DFT (PBEsol) gives the (11-20) face of MgZnO2 [No. 166] (6.0 Å slab) a surface energy of 1.87 J/m².
DFT (PBE) gives a neutral Ga-on-Li antisite in LiGaSe2 [No. 160] (28 atoms/cell) a mean outward shift of the defect site's first shell of neighbours of -0.014 Å and a largest shift of a host atom of 0.207 Å.
DFT (PBE) predicts that the (001) surface of rock-salt ZnO [Fm-3m] (10.7 Å film) has a surface energy of 0.60 J/m².
rev-vdW-DF2 gives a nanosheet of GeSb2Se2Te2 [No. 160] (2L) a mean distance to the nearest neighbour of 2.872 Å, a height between the outermost atoms of 24.11 Å and a mean spacing of the layers of 13.41 Å.
PET-OMat-S (machine-learned potential) predicts that In2GaSb3 [P3m1] has a volume of 34.4 Å³ per atom.
HSE06@PBE gives the (010) surface of PtPdSe2S2 [P21/c] (5.6 Å film) a calculated smallest direct gap of 0.863 eV.
Experimentally, undoped SnO2 (rutile, P42/mnm) has a band gap of 3.5 eV. DFT (PBE) predicts that a Bi substitutional on Sn in anatase-type SnO2 [No. 141] (1/10 substitution) has a calculated widest gap near the Fermi level of 1.058 eV and a calculated gap between filled and empty levels of 0.000 eV.
LAK predicts that a neutral Ge interstitial in SiGe [Iba2] (32-atom cell) has a density of states within about 0.4 eV of the Fermi level of 0.179 states/eV per atom.
optB88-vdW predicts that a Nb substitutional on Zr in baddeleyite (ZrO2) (1/8 substitution) has a net spin moment of the cell of 1 μB and a largest spin moment on one atom of 0.708 μB.
DFT (PBE) gives GeSi2 [No. 8] a lattice constant a of 10.92 Å, a lattice constant b of 3.929 Å and a lattice constant c of 13.01 Å.
r²SCAN+D3(BJ) gives Ag4Br3Cl [No. 215] a highest zone-centre vibration of the computed cell of 186.5 cm⁻¹ and an energy of mixing from AgBr and AgCl in the F-43m structure of 0.706 meV/atom.
DFT (PBE) gives TaS [No. 187] a density of states within about 0.2 eV of the Fermi level of 0.631 states/eV per atom and a mean Fermi velocity of 6.261 10⁵ m/s.
r²SCAN+D3(BJ) predicts that Hf2TiC3 [No. 139] has a density of states within about 0.4 eV of the Fermi level of 0.129 states/eV per atom.
DFT (PBE) predicts that the (110) face of TiFeB2 [No. 31] (8.0 Å slab) (remark: not the ground state) has a density of states within about 0.2 eV of the Fermi level of 0.695 states/eV per atom, a spin polarisation near the Fermi level of -11.73 % and a largest spin moment on one atom of 1.359 μB.
DFT (PBEsol) gives a neutral Si-site vacancy (next to 2 Si, 4 Ti and 3 Zr) in ZrTiSi2 [No. 31] (32 atoms/cell) a mean outward shift of the defect site's first shell of neighbours of -0.014 Å and a largest shift of a host atom of 0.105 Å.
DFT (PBEsol) predicts that the (100) face of gamma-P3N5 (6.5 Å slab) has a surface energy of 3.66 J/m².